Relaxed structures from a DFT study of acetic acid adsorbed on bare Cu(100)

They can include metastable forms and reference structures, such as a clean host or a free molecule. Learned potentials proposed many of the starting structures, and made any amorphous part.

A slab (C2Cu64H4O2), relaxed in r2SCAN+rVV10 with the first 32 atoms held:
72
Lattice="10.07 0 0 0 10.07 0 0 0 26" pbc="T T F"
Cu 1.259 1.259 5
Cu 3.776 1.259 5
Cu 6.294 1.259 5
Cu 8.811 1.259 5
Cu 1.259 3.776 5
Cu 3.776 3.776 5
Cu 6.294 3.776 5
Cu 8.811 3.776 5
Cu 1.259 6.294 5
Cu 3.776 6.294 5
Cu 6.294 6.294 5
Cu 8.811 6.294 5
Cu 1.259 8.811 5
Cu 3.776 8.811 5
Cu 6.294 8.811 5
Cu 8.811 8.811 5
Cu 0 0 6.78
Cu 2.518 0 6.78
Cu 5.035 0 6.78
Cu 7.553 0 6.78
Cu 0 2.518 6.78
Cu 2.518 2.518 6.78
Cu 5.035 2.518 6.78
Cu 7.553 2.518 6.78
Cu 0 5.035 6.78
Cu 2.518 5.035 6.78
Cu 5.035 5.035 6.78
Cu 7.553 5.035 6.78
Cu 0 7.553 6.78
Cu 2.518 7.553 6.78
Cu 5.035 7.553 6.78
Cu 7.553 7.553 6.78
Cu 1.256 1.256 8.572
Cu 3.772 1.257 8.563
Cu 6.297 1.261 8.569
Cu 8.814 1.257 8.574
Cu 1.257 3.773 8.564
Cu 3.792 3.792 8.589
Cu 6.283 3.791 8.596
Cu 8.81 3.772 8.57
Cu 1.261 6.297 8.569
Cu 3.791 6.283 8.596
Cu 6.281 6.281 8.599
Cu 8.81 6.297 8.571
Cu 1.257 8.814 8.574
Cu 3.772 8.81 8.57
Cu 6.297 8.81 8.571
Cu 8.816 8.816 8.571
Cu 0 0 10.316
Cu 2.521 0.003 10.311
Cu 5.035 0.003 10.308
Cu 7.551 0.001 10.31
Cu 0.003 2.521 10.311
Cu 2.522 2.521 10.298
Cu 5.027 2.487 10.302
Cu 7.552 2.514 10.305
Cu 0.003 5.035 10.308
Cu 2.487 5.027 10.303
Cu 7.59 5.032 10.305
Cu 0.001 7.551 10.31
Cu 2.514 7.552 10.305
Cu 5.032 7.59 10.306
Cu 7.56 7.56 10.301
Cu 5.019 5.019 10.431
H 3.668 3.618 12.317
O 5.292 5.295 12.451
O 3.842 3.79 13.279
C 4.758 4.73 13.403
C 5.098 5.048 14.819
H 5.811 5.865 14.853
H 5.519 4.16 15.293
H 4.19 5.307 15.364

A slab (C2Cu64H4O2), relaxed in r2SCAN+rVV10 with the first 32 atoms held:
72
Lattice="10.07 0 0 0 10.07 0 0 0 26" pbc="T T F"
Cu 1.259 1.259 5
Cu 3.776 1.259 5
Cu 6.294 1.259 5
Cu 8.811 1.259 5
Cu 1.259 3.776 5
Cu 3.776 3.776 5
Cu 6.294 3.776 5
Cu 8.811 3.776 5
Cu 1.259 6.294 5
Cu 3.776 6.294 5
Cu 6.294 6.294 5
Cu 8.811 6.294 5
Cu 1.259 8.811 5
Cu 3.776 8.811 5
Cu 6.294 8.811 5
Cu 8.811 8.811 5
Cu 0 0 6.78
Cu 2.518 0 6.78
Cu 5.035 0 6.78
Cu 7.553 0 6.78
Cu 0 2.518 6.78
Cu 2.518 2.518 6.78
Cu 5.035 2.518 6.78
Cu 7.553 2.518 6.78
Cu 0 5.035 6.78
Cu 2.518 5.035 6.78
Cu 5.035 5.035 6.78
Cu 7.553 5.035 6.78
Cu 0 7.553 6.78
Cu 2.518 7.553 6.78
Cu 5.035 7.553 6.78
Cu 7.553 7.553 6.78
Cu 1.261 1.261 8.574
Cu 3.773 1.262 8.573
Cu 6.29 1.261 8.563
Cu 8.815 1.257 8.569
Cu 1.263 3.772 8.571
Cu 3.774 3.774 8.574
Cu 6.29 3.778 8.57
Cu 8.814 3.778 8.571
Cu 1.257 6.291 8.571
Cu 3.778 6.291 8.569
Cu 6.308 6.305 8.596
Cu 8.799 6.307 8.6
Cu 1.257 8.816 8.57
Cu 3.774 8.816 8.564
Cu 6.309 8.796 8.589
Cu 8.8 8.797 8.596
Cu 7.544 0.03 10.303
Cu 10.069 0.003 10.306
Cu 2.517 2.518 10.316
Cu 5.038 2.516 10.311
Cu 7.552 2.514 10.308
Cu 10.068 2.517 10.31
Cu 0.007 5.029 10.301
Cu 2.518 5.037 10.31
Cu 5.031 5.036 10.305
Cu 7.55 4.998 10.306
Cu 0.036 7.556 10.306
Cu 2.52 7.553 10.308
Cu 5.004 7.561 10.301
Cu 2.52 10.068 10.311
Cu 5.039 10.067 10.298
Cu 7.538 7.57 10.43
H 6.179 8.965 12.309
O 7.775 7.264 12.45
O 6.321 8.769 13.272
C 7.219 7.812 13.399
C 7.516 7.459 14.816
H 8.11 6.551 14.854
H 8.072 8.28 15.272
H 6.589 7.343 15.376

A slab (C2Cu64H4O2), relaxed in r2SCAN+rVV10 with the first 32 atoms held:
72
Lattice="10.07 0 0 0 10.07 0 0 0 26" pbc="T T F"
Cu 1.259 1.259 5
Cu 3.776 1.259 5
Cu 6.294 1.259 5
Cu 8.811 1.259 5
Cu 1.259 3.776 5
Cu 3.776 3.776 5
Cu 6.294 3.776 5
Cu 8.811 3.776 5
Cu 1.259 6.294 5
Cu 3.776 6.294 5
Cu 6.294 6.294 5
Cu 8.811 6.294 5
Cu 1.259 8.811 5
Cu 3.776 8.811 5
Cu 6.294 8.811 5
Cu 8.811 8.811 5
Cu 0 0 6.78
Cu 2.518 0 6.78
Cu 5.035 0 6.78
Cu 7.553 0 6.78
Cu 0 2.518 6.78
Cu 2.518 2.518 6.78
Cu 5.035 2.518 6.78
Cu 7.553 2.518 6.78
Cu 0 5.035 6.78
Cu 2.518 5.035 6.78
Cu 5.035 5.035 6.78
Cu 7.553 5.035 6.78
Cu 0 7.553 6.78
Cu 2.518 7.553 6.78
Cu 5.035 7.553 6.78
Cu 7.553 7.553 6.78
Cu 1.255 1.261 8.57
Cu 3.779 1.261 8.571
Cu 6.298 1.255 8.571
Cu 8.809 1.256 8.574
Cu 1.273 3.787 8.596
Cu 3.764 3.789 8.6
Cu 6.292 3.774 8.571
Cu 8.813 3.773 8.569
Cu 1.275 6.279 8.588
Cu 3.765 6.28 8.596
Cu 6.292 6.298 8.57
Cu 8.809 6.298 8.563
Cu 1.255 8.814 8.564
Cu 3.78 8.81 8.569
Cu 6.297 8.814 8.574
Cu 8.809 8.815 8.573
Cu 5.033 0 10.31
Cu 7.552 0.001 10.316
Cu 2.515 2.481 10.306
Cu 5.042 2.511 10.301
Cu 7.553 2.52 10.31
Cu 10.067 2.518 10.305
Cu 5.073 5.038 10.305
Cu 7.556 5.036 10.308
Cu 10.04 5.043 10.301
Cu 0.004 7.549 10.298
Cu 7.555 7.55 10.311
Cu 2.509 7.583 10.303
Cu 5.035 7.556 10.305
Cu 0.003 10.068 10.311
Cu 2.517 10.067 10.308
Cu 2.503 5.052 10.43
H 1.102 6.403 12.308
O 2.773 4.775 12.45
O 1.264 6.225 13.271
C 2.199 5.304 13.399
C 2.489 4.941 14.815
H 3.395 4.345 14.865
H 1.649 4.362 15.204
H 2.576 5.84 15.425

A slab (Cu64), relaxed in r2SCAN+rVV10 with the first 32 atoms held:
64
Lattice="10.07 0 0 0 10.07 0 0 0 22" pbc="T T F"
Cu 1.259 1.259 5
Cu 3.776 1.259 5
Cu 6.294 1.259 5
Cu 8.811 1.259 5
Cu 1.259 3.776 5
Cu 3.776 3.776 5
Cu 6.294 3.776 5
Cu 8.811 3.776 5
Cu 1.259 6.294 5
Cu 3.776 6.294 5
Cu 6.294 6.294 5
Cu 8.811 6.294 5
Cu 1.259 8.811 5
Cu 3.776 8.811 5
Cu 6.294 8.811 5
Cu 8.811 8.811 5
Cu 0 0 6.78
Cu 2.518 0 6.78
Cu 5.035 0 6.78
Cu 7.553 0 6.78
Cu 0 2.518 6.78
Cu 2.518 2.518 6.78
Cu 5.035 2.518 6.78
Cu 7.553 2.518 6.78
Cu 0 5.035 6.78
Cu 2.518 5.035 6.78
Cu 5.035 5.035 6.78
Cu 7.553 5.035 6.78
Cu 0 7.553 6.78
Cu 2.518 7.553 6.78
Cu 5.035 7.553 6.78
Cu 7.553 7.553 6.78
Cu 1.259 1.259 8.576
Cu 3.776 1.259 8.577
Cu 6.294 1.259 8.576
Cu 8.812 1.259 8.577
Cu 1.26 3.777 8.577
Cu 3.776 3.777 8.577
Cu 6.294 3.776 8.577
Cu 8.812 3.776 8.577
Cu 1.26 6.294 8.577
Cu 3.776 6.294 8.577
Cu 6.294 6.294 8.576
Cu 8.812 6.294 8.576
Cu 1.259 8.811 8.577
Cu 3.776 8.811 8.577
Cu 6.294 8.811 8.577
Cu 8.812 8.811 8.577
Cu 0 0 10.313
Cu 2.518 0.001 10.314
Cu 5.035 0 10.313
Cu 7.553 0 10.313
Cu 0 2.518 10.314
Cu 2.518 2.518 10.314
Cu 5.035 2.518 10.314
Cu 7.553 2.518 10.314
Cu 0 5.035 10.313
Cu 2.517 5.037 10.318
Cu 5.035 5.035 10.314
Cu 7.553 5.035 10.314
Cu 0 7.552 10.314
Cu 2.518 7.553 10.315
Cu 5.035 7.553 10.314
Cu 7.553 7.553 10.313

A slab (C2Cu64H4O2), relaxed in rev-vdW-DF2 with the first 32 atoms held:
72
Lattice="10.204 0 0 0 10.204 0 0 0 26.3458" pbc="T T F"
Cu 1.276 1.276 5.066
Cu 3.826 1.276 5.066
Cu 6.378 1.276 5.066
Cu 8.928 1.276 5.066
Cu 1.276 3.826 5.066
Cu 3.826 3.826 5.066
Cu 6.378 3.826 5.066
Cu 8.928 3.826 5.066
Cu 1.276 6.378 5.066
Cu 3.826 6.378 5.066
Cu 6.378 6.378 5.066
Cu 8.928 6.378 5.066
Cu 1.276 8.928 5.066
Cu 3.826 8.928 5.066
Cu 6.378 8.928 5.066
Cu 8.928 8.928 5.066
Cu 0 0 6.87
Cu 2.551 0 6.87
Cu 5.102 0 6.87
Cu 7.653 0 6.87
Cu 0 2.551 6.87
Cu 2.551 2.551 6.87
Cu 5.102 2.551 6.87
Cu 7.653 2.551 6.87
Cu 0 5.102 6.87
Cu 2.551 5.102 6.87
Cu 5.102 5.102 6.87
Cu 7.653 5.102 6.87
Cu 0 7.653 6.87
Cu 2.551 7.653 6.87
Cu 5.102 7.653 6.87
Cu 7.653 7.653 6.87
Cu 1.271 1.277 8.678
Cu 3.83 1.277 8.68
Cu 6.381 1.272 8.681
Cu 8.927 1.273 8.684
Cu 1.29 3.838 8.706
Cu 3.813 3.84 8.71
Cu 6.376 3.824 8.68
Cu 8.93 3.823 8.678
Cu 1.291 6.362 8.698
Cu 3.815 6.363 8.706
Cu 6.376 6.383 8.679
Cu 8.926 6.382 8.673
Cu 1.272 8.931 8.673
Cu 3.83 8.927 8.678
Cu 6.38 8.931 8.684
Cu 8.926 8.932 8.682
Cu 5.1 0 10.443
Cu 7.653 0.001 10.449
Cu 2.548 2.513 10.435
Cu 5.107 2.546 10.435
Cu 7.653 2.553 10.443
Cu 10.201 2.552 10.439
Cu 5.139 5.105 10.435
Cu 7.656 5.103 10.441
Cu 10.173 5.11 10.433
Cu 0.004 7.65 10.431
Cu 2.543 7.684 10.432
Cu 5.101 7.656 10.44
Cu 7.655 7.651 10.444
Cu 0.003 10.202 10.444
Cu 2.551 10.201 10.441
Cu 2.536 5.117 10.565
H 1.158 6.553 12.458
O 2.783 4.856 12.626
O 1.323 6.387 13.433
C 2.241 5.438 13.572
C 2.587 5.144 14.999
H 3.145 4.205 15.059
H 3.215 5.963 15.383
H 1.681 5.105 15.615

A slab (C2Cu64H4O2), relaxed in vdW-DF2 with the first 32 atoms held:
72
Lattice="10.6168 0 0 0 10.6168 0 0 0 27.4118" pbc="T T F"
Cu 1.327 1.327 5.271
Cu 3.981 1.327 5.271
Cu 6.636 1.327 5.271
Cu 9.289 1.327 5.271
Cu 1.327 3.981 5.271
Cu 3.981 3.981 5.271
Cu 6.636 3.981 5.271
Cu 9.289 3.981 5.271
Cu 1.327 6.636 5.271
Cu 3.981 6.636 5.271
Cu 6.636 6.636 5.271
Cu 9.289 6.636 5.271
Cu 1.327 9.289 5.271
Cu 3.981 9.289 5.271
Cu 6.636 9.289 5.271
Cu 9.289 9.289 5.271
Cu 0 0 7.148
Cu 2.655 0 7.148
Cu 5.308 0 7.148
Cu 7.963 0 7.148
Cu 0 2.655 7.148
Cu 2.655 2.655 7.148
Cu 5.308 2.655 7.148
Cu 7.963 2.655 7.148
Cu 0 5.308 7.148
Cu 2.655 5.308 7.148
Cu 5.308 5.308 7.148
Cu 7.963 5.308 7.148
Cu 0 7.963 7.148
Cu 2.655 7.963 7.148
Cu 5.308 7.963 7.148
Cu 7.963 7.963 7.148
Cu 1.321 1.328 9.025
Cu 3.986 1.328 9.026
Cu 6.639 1.324 9.03
Cu 9.288 1.324 9.032
Cu 6.635 3.977 9.026
Cu 9.291 3.977 9.025
Cu 1.343 6.619 9.049
Cu 6.636 6.642 9.025
Cu 9.288 6.641 9.021
Cu 1.321 9.293 9.019
Cu 3.987 9.29 9.023
Cu 6.639 9.292 9.032
Cu 9.287 9.292 9.031
Cu 1.343 3.995 9.058
Cu 3.965 3.998 9.063
Cu 3.968 6.62 9.057
Cu 2.651 2.61 10.84
Cu 5.313 2.65 10.846
Cu 10.614 2.655 10.849
Cu 5.353 5.312 10.84
Cu 10.579 5.315 10.84
Cu 0.005 7.959 10.847
Cu 2.648 8.002 10.836
Cu 5.308 7.966 10.849
Cu 5.308 0 10.853
Cu 7.963 0 10.86
Cu 7.963 2.656 10.853
Cu 7.966 5.309 10.852
Cu 7.966 7.961 10.854
Cu 0.002 10.615 10.854
Cu 2.654 10.614 10.851
Cu 2.638 5.325 10.966
H 1.257 6.87 13.059
O 2.856 5.114 13.179
O 1.447 6.702 14.015
C 2.361 5.713 14.136
H 3.317 4.523 15.63
C 2.727 5.433 15.573
H 3.31 6.271 15.96
H 1.827 5.348 16.183
